First-principles data

Q: What does SevenNet-0 (machine-learned potential) give for Co8N (Fm-3m) (+4.5% shear strain between [001] and [110])?
A: The lowest optical phonon at the zone centre (negative if imaginary) is 112.0 cm⁻¹.

Task: estimate the PBEsol result for orthorhombic ordered Mg0.5Cd0.25Zn0.25S (Amm2).
Answer: lowest optical phonon at the zone centre (negative if imaginary) 48.03 cm⁻¹, mean electronic relative permittivity 5.079 and long-wavelength refractive index (mean over directions) 2.254